Calculated properties

When a surface Ga atom (bonded to 5 O; 4.4 Å below the adsorbate-free surface's top heavy atom) beside intact adsorbed SiHCl3 on amorphous InGaZnO4 with a surface OH density of 6.9 nm⁻² (adsorbed at a surface density of 0.86 × 10¹⁴ per cm²) is calculated with HSE06 ΔSCF on r2SCAN+rVV10 geometries (remark: its lab check passed, but had no case like this; one small patch, and a learned potential made the glass; the surface is metastable, as it has a lower form; at best metastable, as a reacted form is lower; a bond of the surface opens), the core-level Ga 2p3/2 binding-energy shift (relative to the substrate's own line) is 0.14 eV.
We ran HSE06-D3(BJ)//r2SCAN+rVV10 on the reaction [C5H13O2Si]* + Ru(tmm)(CO)3 → [C5H13O2Si]Ru(tmm)(CO)2* + CO (Ru(tmm)(CO)3 = tricarbonyl(trimethylenemethane)ruthenium) at a full inhibitor layer of trimethoxy(propyl)silane (bound by Si(nPr)(OMe)3 + H* → SiC5H13O2* + CH4O; 2.3 per nm²) on hydroxylated m-ZrO2(-111) with 4.5 bridging OH/nm² (simulation cell cross-section 1.33 nm²) (remark: not checked against measurements; from a constrained structure, not a true saddle) and found that its transition-state energy (relative to the separated reactants) is 4.09 eV and its activation barrier (from the adsorbed state) is 4.67 eV.
When the reaction CH2CCH* → CHCCH* + H* on Si-terminated PtSi(011) (axes b < a < c) is calculated with r2SCAN+rVV10//rev-vdW-DF2 (remark: not checked against measurements), the reaction energy (each species adsorbed separately) is -0.60 eV.
When an N atom (in a molecule with no bond to the surface; bonded to 2 H and C; accepting an H bond from O, donating an H bond to O) of intact adsorbed aniline on Si(100)-(2×1), with one OH and one H on each dimer, and every OH on the same side of the row (coverage 0.85 per nm²) is calculated with PBEsol ΔSCF on r2SCAN+rVV10 geometries, the core-level N 1s binding energy (from the vacuum level of the adsorbate-free surface, calibrated to one measured line) is 404.36 eV.